First-principles data

Crystal, Case, Method, Remark, "log10 of the first-order rate constant for reaction of the adsorbed species, in s⁻¹, at 250 °C"
"methylated amorphous SiO2 (a model of SiOCH), with 2.8 Si-CH3 and 1.4 OH per nm²", "reaction O-H* + AlHMe2 → O-AlHMe* + CH4 (AlHMe2 = hydridodimethylaluminium), 1.45 nm² cell, gas at 10 Pa", transition-state theory on rev-vdW-DF2//r2SCAN+rVV10, this method missed its lab check on sticking probabilities; one patch of a glass that a learned potential made; the slab may have a lower form; with estimated vibrations, 8.5